Computed values

bare θ-TaN(0001), ending in Ta, ordered monolayer of the phosphonic acid C4H11O3P (R-PO(OH)2 → RPO3H* + ½ H2, R = butyl) | BEEF-vdW on rev-vdW-DF2 geometries (remark: not checked against measurements; the uncoated surface has a lower, rebuilt form; a small difference, which magnifies errors; at one density or more, a head's P has sunk onto the metal, so it's no plain phosphonate; at one density or more, a proton has passed between the heads, so the equation gives their average form; at one density or more, a packing that reacted further is lower, so the layer may not last) | grafting energy per additional molecule between grafting densities of 3.36 and 3.84 nm⁻² (negative = favourable): -4.9 eV
clean Al(111) single-crystal surface, ordered monolayer of the carboxylic acid C9H18O2 (R-COOH → RCOO* + ½ H2, R = octyl) | r2SCAN+rVV10 on rev-vdW-DF2 geometries (remark: not checked against measurements; a thicker slab binds a little more weakly; a small difference, which magnifies errors) | grafting energy per additional molecule between grafting densities of 3.63 and 4.15 nm⁻² (negative = favourable): -2.4 eV | grafting energy per additional molecule between grafting densities of 4.15 and 4.84 nm⁻² (negative = favourable): -2.3 eV
clean Mo(110) single-crystal surface, ordered monolayer of the phosphonic acid C11H25O3P (R-PO(OH)2 → RPO3H* + ½ H2, R = undecyl) | optB88-vdW on rev-vdW-DF2 geometries (remark: not checked against measurements; a small difference, which magnifies errors) | grafting energy per additional molecule between grafting densities of 3.58 and 4.09 nm⁻² (negative = favourable): -4.5 eV
bare α-Al2O3(1-102) slab, ordered monolayer of the amine C12H27N (R-NH2 → RNH2*, R = dodecyl) | BEEF-vdW on rev-vdW-DF2 geometries (remark: not checked against measurements; a small difference, which magnifies errors) | grafting energy per additional molecule between grafting densities of 2.74 and 4.11 nm⁻² (negative = favourable): -1.9 eV
clean W(110) single-crystal surface, ordered monolayer of the alcohol C10H5F17O (R-OH → RO* + ½ H2, R = 1H,1H,2H,2H-perfluorodecyl) | r2SCAN+rVV10 on rev-vdW-DF2 geometries (remark: not checked against measurements; a small difference, which magnifies errors) | grafting energy per additional molecule between grafting densities of 2.36 and 2.83 nm⁻² (negative = favourable): -2.6 eV | grafting energy per additional molecule between grafting densities of 2.83 and 3.54 nm⁻² (negative = favourable): -2.4 eV
Si(111), with one OH on each top Si atom, ordered monolayer of the aminosilane C16H37NSi (O-H* + R-SiMe2(NMe2) → O-SiMe2R* + HNMe2, R = dodecyl) | optB88-vdW on rev-vdW-DF2 geometries (remark: not checked against measurements; a small difference, which magnifies errors; at one density or more, includes a rearrangement of the surface) | grafting energy per additional molecule between grafting densities of 2.61 and 3.13 nm⁻² (negative = favourable): -0.3 eV
clean Co(0001) single-crystal surface, ordered monolayer of the phosphonic acid C6H6F9O3P (R-PO(OH)2 → RPO3H* + ½ H2, R = 1H,1H,2H,2H-perfluorohexyl) | r2SCAN+rVV10 on rev-vdW-DF2 geometries (remark: not checked against measurements; a small difference, which magnifies errors) | grafting energy per additional molecule between grafting densities of 2.72 and 3.17 nm⁻² (negative = favourable): -2.9 eV | grafting energy per additional molecule between grafting densities of 3.17 and 3.81 nm⁻² (negative = favourable): -3.5 eV
clean monoclinic ZrO2(-111), ordered monolayer of the carboxylic acid C7HF5O2 (R-COOH → RCOO* + H*, R = pentafluorophenyl, H* on a surface anion) | r2SCAN+rVV10 on rev-vdW-DF2 geometries (remark: not checked against measurements; a small difference, which magnifies errors) | grafting energy per additional molecule between grafting densities of 2.25 and 3.38 nm⁻² (negative = favourable): -2.9 eV
bare RuO2(110), ordered monolayer of the alcohol C12H26O (R-OH → RO* + H*, R = dodecyl, H* on a surface anion) | optB88-vdW on rev-vdW-DF2 geometries (remark: not checked against measurements; r2SCAN+rVV10's magnetism here may be an artefact; a small difference, which magnifies errors; at one density or more, protons moved, so the layer isn't quite the equation's product; at one density or more, without spin, though the layer may be magnetic) | grafting energy per additional molecule between grafting densities of 3.40 and 5.10 nm⁻² (negative = favourable): -2.3 eV
pristine (110) surface of rutile SnO2, ordered monolayer of the sulfonic acid C4H10O3S (R-SO3H → RSO3* + H*, R = butyl, H* on a surface anion) | optB88-vdW on rev-vdW-DF2 geometries (remark: not checked against measurements; sensitive to the slab's thickness; a small difference, which magnifies errors; at one density or more, not every molecule is bonded to the surface) | grafting energy per additional molecule between grafting densities of 3.11 and 4.66 nm⁻² (negative = favourable): -1.5 eV
clean Ag(111) single-crystal surface, ordered monolayer of the phosphonic acid C11H25O3P (R-PO(OH)2 → RPO3H* + ½ H2, R = undecyl) | r2SCAN+rVV10 on rev-vdW-DF2 geometries (remark: not checked against measurements; a small difference, which magnifies errors) | grafting energy per additional molecule between grafting densities of 3.47 and 3.97 nm⁻² (negative = favourable): -2.8 eV | grafting energy per additional molecule between grafting densities of 3.97 and 4.63 nm⁻² (negative = favourable): -2.0 eV
clean Au(111) single-crystal surface, ordered monolayer of the sulfonic acid C10H5F17O3S (R-SO3H → RSO3* + ½ H2, R = 1H,1H,2H,2H-perfluorodecyl) | r2SCAN+rVV10 on rev-vdW-DF2 geometries (remark: not checked against measurements; without the herringbone reconstruction; a small difference, which magnifies errors) | grafting energy per additional molecule between grafting densities of 2.29 and 2.75 nm⁻² (negative = favourable): -2.0 eV | grafting energy per additional molecule between grafting densities of 2.75 and 3.43 nm⁻² (negative = favourable): -1.5 eV
clean Cu(100) single-crystal surface, ordered monolayer of the thiol C11H25NS (R-SH → RS* + ½ H2, R = 11-aminoundecyl) | r2SCAN+rVV10 on rev-vdW-DF2 geometries (remark: not checked against measurements; without the metal adatoms that real thiolates bind; a small difference, which magnifies errors) | grafting energy per additional molecule between grafting densities of 3.94 and 4.51 nm⁻² (negative = favourable): -2.4 eV | grafting energy per additional molecule between grafting densities of 4.51 and 5.26 nm⁻² (negative = favourable): -2.8 eV
pristine (110) surface of rutile TiO2, ordered monolayer of the phosphonic acid C11H25O4P (R-PO(OH)2 → RPO3H* + H*, R = 11-hydroxyundecyl, H* on a surface anion) | rev-vdW-DF2 (remark: not checked against measurements; sensitive to the slab's thickness; a small difference, which magnifies errors; at one density or more, protons moved, so the layer isn't quite the equation's product) | grafting energy per additional molecule between grafting densities of 2.61 and 3.49 nm⁻² (negative = favourable): -3.0 eV
clean Ir(111) single-crystal surface, ordered monolayer of the thiol C7H8S (R-SH → RS* + ½ H2, R = benzyl) | BEEF-vdW on rev-vdW-DF2 geometries (remark: not checked against measurements; a thicker slab probably binds a little more strongly; a small difference, which magnifies errors) | grafting energy per additional molecule between grafting densities of 3.93 and 4.49 nm⁻² (negative = favourable): -0.5 eV | grafting energy per additional molecule between grafting densities of 4.49 and 5.24 nm⁻² (negative = favourable): -0.2 eV
clean AlN(10-10) surface, ordered monolayer of the phosphonic acid C6H7O3P (R-PO(OH)2 → RPO3H* + H*, R = phenyl, H* on a surface anion) | rev-vdW-DF2 (remark: not checked against measurements; a small difference, which magnifies errors; at one density or more, protons moved, so the layer isn't quite the equation's product; at one density or more, the molecules pull a cation off the surface, and may etch it) | grafting energy per additional molecule between grafting densities of 3.24 and 4.32 nm⁻² (negative = favourable): -3.1 eV